When an O vacancy with 2 N in place of 2 O beside it near the interface of amorphous Al2O3 on β-Ga2O3(-201) (in the amorphous Al<sub>2</sub>O<sub>3</sub>, 1.1 Å away from interface 1) is calculated with TASK (remark: one site in one model; involves a charge at which two N have bonded as N2 or its anion; the defect moves or rebonds away from this site; includes a wider rearrangement of the stack; the same calculation in HSE06 missed its lab check), the (+2/0) charge transition level above the VBM of β-Ga<sub>2</sub>O<sub>3</sub> is 2.35 eV.